We ran DFT-HSE06 on BaGe7As10P2 in P-1 (remark: doubtful: it includes the strain energy of another functional's geometry) and found that its BaGe7P12–BaGe7As12 mixing energy (R-3 endmembers as reference) is 5.879 meV/atom.